r²SCAN gives the F-43m phase of GaSb with Se-for-Sb substitution at 6.25% of the Sb positions (doping level 1.1×10²¹ cm⁻³) (ordered neutral dopants, r2SCAN+rVV10 lattice parameters of the pristine host, spin-orbit coupling neglected) (remark: not checked against measurements; the sampled k-points may miss some valleys) a Fermi level above the conduction band edge (undoped host with as many electrons in jellium) of 0.645 eV.
r2SCAN on HSE06 geometries gives a Ca atom occupying an Y lattice site in cubic yttrium oxide in Ia-3 (charge 0, spin 1/2, on the Y site with 6 O at a mean 2.28 Å, about C1 symmetry, nucleus: O with 3 Y at 2.30 to 2.53 Å and 1 Ca at 2.52 Å, with the most spin) (remark: a lower, rearranged state exists) a quadrupole coupling eQVzz/h of ¹⁷O of -11.8 MHz and a net spin on the atom (in its Voronoi cell) of 0.638 electrons.
RPBE on rescaled r2SCAN geometries gives an isolated 1.06 nm thick (100) slab of titanium nitride in Fm-3m (5 atomic planes, ordered array of 5.6 Cl adatoms per nm² on the upper surface, at 300 K, current flow in the [011] direction) (remark: not checked against measurements) a ballistic conductance per width (Fermi level shifted by -0.2 eV) of 12.8 G₀/nm, a ballistic conductance per width (Fermi level shifted by -0.1 eV) of 13.6 G₀/nm, a ballistic conductance per width (Fermi level shifted by +0.1 eV) of 16.0 G₀/nm and a ballistic conductance per width (Fermi level shifted by +0.2 eV) of 16.6 G₀/nm.
r2SCAN ΔSCF on r2SCAN+rVV10 geometries predicts that a C atom (in C2H6In; bonded to 3 H and In; one of 2 alike) of reacted InMe3 (split into C2H6BrIn (with Br from the slab, with no bond to the surface) and CH3 (on Si)) on Si(100)-(2×1):Br with Br–Si–Si–Br dimers (coverage = 0.85/nm2) (remark: not checked against measurements; other products may be lower) has a core-level C 1s binding-energy shift (relative to C bonded to 3 H and In in gaseous InMe3) of -0.81 eV, an initial-state part of the C 1s shift (relative to C bonded to 3 H and In in gaseous InMe3) of 0.50 eV and a final-state (screening) part of the C 1s shift (relative to C bonded to 3 H and In in gaseous InMe3) of -1.31 eV.
rev-vdW-DF2 predicts that the reaction Hf(N(CH3)2)2Cp(NH)* + H* → Hf(N(CH3)2)Cp(NH)* + HN(CH3)2* on Hf/N-terminated HfN(100) (remark: this method puts whole depositions too far uphill) has a reaction energy (each species adsorbed separately) of 0.28 eV.
PBEsol on r2SCAN+rVV10 geometries predicts that Sr<sub>5</sub>Ti<sub>4</sub>O<sub>13</sub>:Pb (Ruddlesden-Popper structure, 2 Pb in place of Sr per 2 f.u.) (lowest-energy arrangement found, stress-free, space group P-1, axes of the ideal Ruddlesden-Popper cell with a ≤ b) (remark: not checked against measurements) has a mean Born effective charge of Sr along a of 2.53 e, a mean Born effective charge of Sr along b of 2.55 e, a mean Born effective charge of Sr along c of 2.59 e, a mean Born effective charge of Pb along a of 3.28 e, a mean Born effective charge of Pb along b of 3.21 e and a mean Born effective charge of Pb along c of 3.70 e.
r²SCAN gives (10-10) cleavage through a layer of substitutional Al on Ta sites in tantalum nitride in P-6m2 (WC-type structure, 2.95 Al per nm² or 1 per 4 primitive cells of the plane, neutral cell, cut between atomic planes 1.70 Å apart, with N outermost on one side and Ta on the other, with Al on the relaxed surface after cleaving) (remark: r2SCAN probably overstates the clean faces' magnetism; the clean faces are a reconstruction, which may need heat to form) a work function (of the face with Al, on the side cut with Ta outermost) of 3.92 eV.
RPBE//r2SCAN+rVV10 gives a neutral Si atom on C's site in H-passivated diamond(001) (2×1) (slab model with a 1.01 nm² lateral cell) (remark: r2SCAN+rVV10 missed its lab check) a segregation energy from the ninth atomic layer to the top atomic layer (negative if favourable) of -3.07 eV, a segregation energy from the ninth atomic layer to the second atomic layer (negative if favourable) of -1.93 eV, a segregation energy from the ninth atomic layer to the third atomic layer (between the dimer rows) (negative if favourable) of -1.76 eV, a segregation energy from the ninth atomic layer to the third atomic layer (under a dimer row) (negative if favourable) of 0.19 eV, a segregation energy from the ninth atomic layer to the fourth atomic layer (between the dimer rows) (negative if favourable) of -1.03 eV and a segregation energy from the ninth atomic layer to the fourth atomic layer (under a dimer row) (negative if favourable) of 0.75 eV.
LAK on r2SCAN geometries gives an O atom (bonded to 2 In and 1 Ga; 3.76 Å from the defect) (the higher in coupling of 2 such) at interstitial H (charge +1; as a hydroxyl; nearest metals Ga at 2.2 Å, Ga at 2.4 Å, Ga at 2.5 Å, In at 2.9 Å and Ga at 3.3 Å) in amorphous In-Ga-O with In:Ga = 1:2 (remark: such values missed their lab check; a learned potential made the glass) a quadrupole coupling C_Q of ¹⁷O of 5.52 MHz.
ωB97X-D3(BJ) gives gaseous TeCl(OtBu) (name: (tert-butoxo)chlorotellurium) a Te-Cl distance of 2.329 Å, a Te-O distance of 1.924 Å and a Cl-Te-O angle of 99 degrees.
RPBE//rev-vdW-DF2 gives the elementary step SiHCl<sub>3</sub>* → SiHCl<sub>2</sub>* + Cl* on RuSi(110) (CsCl structure, Ru/Si termination) precovered with 12.3 O nm⁻² (slab area 0.97 × 10⁻¹⁴ cm² per cell) (remark: the layer has a lower arrangement that the search missed; the barrier may be too high, as the path starts above the reactants' lowest state; the surface itself rearranges; counts from the reactant's rearranged layer; the top may be too high, as its layer is in a higher form than the reactant's; the search may have missed a lower arrangement of the layer; may include a further rebuilding of the surface; the clean surface's value is doubtful; it binds differently on the clean surface) an energy of the transition state less that on the clean surface, both relative to the gas of 2.47 eV.
PBEsol predicts that the band of the up-and-down vibration of H bonded to three Mo (mixed with the in-plane vibration of H bonded to three Mo; the lower in wavenumber of 2 such; one mode per cell) at the reacting site before the step SiH2* → SiH* + H* (earlier: SiH4 dissociates at its bond to H, then the fragment gives H to the face) on bare Mo(110) (1.1 nm² cell) (remark: not checked against measurements) has an infrared intensity (per cell, field normal to the surface) of 0.0 km/mol.
TASK on r2SCAN geometries gives N-site-doped GaN (P63mc, [P]/([P]+[N]) = 6.25%, N_P = 2.7×10²¹ cm⁻³) (periodic charge-neutral doping, pristine r2SCAN lattice constants, SOC not included) (remark: not checked against measurements; the valence band edge is ill-defined) a calculated mean energy of the P p level in the gap (above the valence band edge) of 0.30 eV, a calculated bottom of the P p level in the gap (above the valence band edge) of -0.44 eV, a calculated top of the P p level in the gap (above the valence band edge) of 0.84 eV, a filling of the P p level in the gap of 100 % and a share on P of the P p level in the gap of 28 %.
rev-vdW-DF2 gives the band of the bend of OH bonded to two Ir (mixed with the skeletal bend at CH bonded to two C and Ru; the lower in wavenumber of 2 such; one mode per cell) at the reacting site after the step Ru(EtCp)2 → C14H17Ru* + H* (Ru(EtCp)2 dissociates at a C-H bond of an ethyl's CH3) on Ir(111) with a (2×2) O adlayer at quarter-monolayer coverage in fcc hollows (computational cell 1.0 nm² in area) (remark: not checked against measurements; the product may have lower forms) an infrared intensity (per cell, field normal to the surface) of 0.2 km/mol.
HSE06 on r2SCAN+rVV10 geometries predicts that an α-In2Se3-type monolayer of Al2SSe2 (Se-Al-S-Al-Se from the bottom) (relaxed from a polar start, fourfold metal below and sixfold above) (remark: not checked against measurements) has an out-of-plane 2D polarization (positive upward) of -18.58 pC/m and an electrostatic potential step (vacuum above minus below) of -2.098 V.
transition-state theory on RPBE//r2SCAN+rVV10 predicts that the reaction O-H* + SiH3Me → O-SiH2Me* + H2 (first ligand exchange) on (-111) surface of monoclinic HfO<sub>2</sub>, hydroxylated with 2.3 terminal and 2.3 bridging OH per nm² (simulation box cross-sectional area: 1.31 nm2) (remark: r2SCAN+rVV10 missed its lab check on barriers) has a log10 of the rate of crossing the barrier in s⁻¹ (from the gas at 1 Torr, per free site, 100 °C) of -12.7, a log10 of the rate of crossing the barrier in s⁻¹ (from the gas at 1 Torr, per free site, 200 °C) of -9.7, a log10 of the rate of crossing the barrier in s⁻¹ (from the gas at 1 Torr, per free site, 300 °C) of -7.7 and a log10 of the rate of crossing the barrier in s⁻¹ (from the gas at 1 Torr, per free site, 400 °C) of -6.2.